First-principles data

Formula & Method & Remark & Result \\
\hline
the reaction AlCl* → Al* + Cl* on Mo(321) & harmonic transition-state theory on optB88-vdW//rev-vdW-DF2 & the same calculation in rev-vdW-DF2 missed its lab check on barriers & log₁₀ of the forward rate constant k$_f$ (s⁻¹) at 200 °C 11.7; log₁₀ of the forward rate constant k$_f$ (s⁻¹) at 300 °C 11.8; log₁₀ of the forward rate constant k$_f$ (s⁻¹) at 400 °C 11.9; log₁₀(k_−1/s⁻¹), reverse step, per site with θ = 1 for each reacting adsorbate, T = 300 °C 7.6; log₁₀ of the surface reaction probability per collision from the gas phase at 300 °C 0.0 \\
NH$_2$N(ads) → NH$_2$(ads) + N(ads) on the Ru(0001) surface & harmonic transition-state theory on optB88-vdW//rev-vdW-DF2 & the same calculation in rev-vdW-DF2 missed its lab check on barriers & log₁₀ of the forward rate constant k$_f$ (s⁻¹) at 200 °C 9.0; log₁₀ of the forward rate constant k$_f$ (s⁻¹) at 300 °C 9.8; log₁₀ of the forward rate constant k$_f$ (s⁻¹) at 400 °C 10.3; log₁₀(k_−1/s⁻¹), reverse step, per site with θ = 1 for each reacting adsorbate, T = 300 °C -4.9 \\